Simulation summary

According to ωB97M-V/SMD//B3LYP-D4, the transition state in the aqueous cleavage of the Ge-Ge bond of GeH2(GeH3)-GeH3 (a cluster model of germanium) by water (1 further explicit water, in pure water, direct path with no adduct; at this point: Ge-O forms, Ge-Ge breaks and H transfer) has a Ge-Ge Wiberg bond order (bond to the leaving group) of 0.39, an intrinsic atomic orbital charge on the central Ge of 0.54 e, an intrinsic atomic orbital charge on the leaving Ge of -0.24 e and a Ge-O Wiberg bond order (forming bond) of 0.45.